r²SCAN predicts that the (1 1 2) surface plane of intermetallic HfNi3 in I4/mmm (no spin) has a WF of 4.2 eV.